Computed values

According to HSE06, Na2LiPS4 [P-42m] has an atomic volume of 34.8 A^3/atom.

At the HSE06 level, Cs2SrF4 [I4/mmm] shows a calculated E_g of 7.61 eV.